Simulation summary

Within DFT-PBEsol, the (112̄0) surface of LuAgSn (P6₃mc, no. 186) (d_slab = 9.2 Å) is found to have a work function of 4.04 eV.

Within DFT-HSE06, the (100) surface of SrIrSi (P4/nmm) (12.2 Å film) is found to have a work function of 3.20 eV.

Within N12, the (10-10) surface of HfPd3Al2 (P-3m1) (11.5 Å film) is found to have a work function of 3.46 eV.

Within HSE12s, the (110) surface of HfAs (Cmcm, no. 63) (d_slab = 10.0 Å) is found to have a work function of 4.44 eV.

Within DFT-r2SCAN, the (100) surface of YRh3P (I4mm) (3.9 Å film) is found to have a work function of 4.13 eV.

The (101) surface of Nb₄VIr₅ (P4/mmm, no. 123) (d_slab = 11.2 Å) was studied in r²SCAN+SOC, where its work function equals 4.24 eV.

The (110) surface of IrBiP (P21/c) (8.6 Å film) was studied in DFT-PBEsol, where its work function equals 4.24 eV.

Within DFT-r2SCAN, the (010) surface of Mg₂HfZr₃N₆ (C2/m, no. 12) (d_slab = 14.3 Å) is found to have a work function of 2.83 eV.